[DFT-r2SCAN] Ta-covered hcp Ru(0001), coverage of one Ta atom per surface cell, surface area per cell: 101 Å²: mean Ru-Ta bond length between added atoms and substrate = 2.39 angstrom